{"compound": "SiO₂/Si(001) (model 2)", "system": "Si dangling bond (backed by three Si, a centre of the Pb family) near the interface, 1.2 Å into the Si from interface 2, total charge 0, reaction: Si-H + H′2 → Si-H′ + HH′", "method": "r²SCAN+rVV10", "remark": "one path at one site in one model; the reactants have a lower arrangement; the same calculation in HSE06 missed its lab check", "ETS − EIS [eV]": 2.35, "ΔE_rxn [eV]": -0.15}
{"compound": "regular network O atom close to the interface of amorphous HfO₂ on amorphous In₃GaZn₂O₈", "system": "2.1 Å into the amorphous HfO2 from interface 2, total charge +1, reaction: O-H → H on another O, sought towards the channel's middle", "method": "hybrid DFT (HSE06)", "remark": "one path at one site in one model; the start is hardly a minimum; not checked against measurements", "ETS − EIS [eV]": 0.02, "ΔE_rxn [eV]": -0.47}
{"compound": "twofold-coordinated N with a dangling bond (bonded to two Si) near Si₃N₄/GaN interfaces on polar GaN faces", "system": "5.5 Å into the amorphous Si3N4 from interface 1, the Ga face, (0001), of GaN against Si3N4, total charge 0, reaction: N• + H2 → N-H + H", "method": "DFT (r2SCAN)", "remark": "one path at one site in one model; the released atom ends up bonded, not free; the start is hardly a minimum; not checked against measurements", "ETS − EIS [eV]": 0.03, "ΔE_rxn [eV]": -1.04}
{"compound": "regular O atom near the interface of amorphous Al2O3 on β-Ga2O3(-201)", "system": "1.1 Å into the amorphous Al2O3 from interface 1, total charge +1, reaction: O-H → H on another O, sought towards the channel's middle", "method": "DFT (r2SCAN)", "remark": "one path at one site in one model; the start is hardly a minimum; not checked against measurements", "ETS − EIS [eV]": 0.02}
{"compound": "dangling bond of N3≡Ga• type near the GaN(0001)/Al₂SiO₅ interface", "system": "0.9 Å into the GaN from interface 1, the Ga face, (0001), of GaN against Al2SiO5, total charge +1, reaction: Ga-H + H on an anion → bare Ga + H2", "method": "HISS", "remark": "one path at one site in one model; the reactants have a lower arrangement; not checked against measurements", "ETS − EIS [eV]": 0.18, "ΔE_rxn [eV]": -0.04}
{"compound": "a Si dangling bond (backed by three C) near the interface of SiO2 on the polar faces of 4H-SiC", "system": "0.8 Å into the 4H-SiC from interface 1, the Si face, (0001), of 4H-SiC against SiO2, total charge 0, reaction: Si• + NH3 → Si-NH2 + H", "method": "r²SCAN+rVV10", "remark": "one path at one site in one model; an end point may not be fully relaxed; more than one step, with one saddle converged; the path dips below its start; not checked against measurements", "ETS − EIS [eV]": 2.19}
{"compound": "oxygen vacancy near the a-La₂O₃/a-HfO₂ interface", "system": "0.5 Å into the amorphous La2O3 from interface 1, total charge +1, reaction: H in the O vacancy → the vacancy + H on a nearby anion", "method": "DFT (r2SCAN)", "remark": "one path at one site in one model; may include a change elsewhere in the stack; a lower spin state wasn't relaxed; not checked against measurements", "ETS − EIS [eV]": 3.02, "backward barrier [eV]": 0.46, "ΔE_rxn [eV]": 2.55}
{"compound": "interfacial Ge dangling bond (Si₂Ge back-bonds) at SiO₂ on unstrained Si₀.₇₅Ge₀.₂₅(001)", "system": "0.9 Å into the Si0.75Ge0.25 from interface 1, total charge +1, reaction: Ge-H + H in a bond of the channel → bare Ge + H2", "method": "DFT (r2SCAN)", "remark": "one path at one site in one model; the same calculation in HSE06 missed its lab check", "ETS − EIS [eV]": 0.99, "backward barrier [eV]": 0.26, "ΔE_rxn [eV]": 0.73}
{"compound": "oxygen vacancy near the a-ZrO₂/a-SiO₂ interface", "system": "0.8 Å into the amorphous SiO2 from interface 1, total charge +1, reaction: H in the O vacancy → the vacancy + H on a nearby anion", "method": "HISS", "remark": "one path at one site in one model; not checked against measurements", "ETS − EIS [eV]": 1.23, "backward barrier [eV]": 1.87, "ΔE_rxn [eV]": -0.64}
{"compound": "Ge dangling bond with mixed back-bonding (two O, one Ge) near GeO₂-covered Ge(001), model 2", "system": "1.1 Å into the amorphous GeO2 from interface 1, total charge 0, reaction: Ge• + HF → Ge-F + H", "method": "HISS", "remark": "one path at one site in one model; a route with other bond changes is lower; an end point may not be fully relaxed; more than one step, with one saddle converged; the path dips below its start; not checked against measurements", "ETS − EIS [eV]": 1.94}
{"compound": "oxygen vacancy near the a-HfO₂/a-In₂O₃ interface", "system": "1.3 Å into the amorphous In2O3 from interface 1, total charge +1, reaction: H in the O vacancy → the vacancy + H on a nearby anion", "method": "DFT (r2SCAN)", "remark": "one path at one site in one model; not checked against measurements", "ETS − EIS [eV]": 1.41}
{"compound": "oxygen vacancy near the a-Al₂O₃/a-InGaZn₄O₇ interface", "system": "6.7 Å into the amorphous InGaZn4O7 from interface 2, total charge 0, reaction: the O vacancy + H2 → 2 H on its cations", "method": "DFT (r2SCAN)", "remark": "one path at one site in one model; not checked against measurements", "ETS − EIS [eV]": 0.76}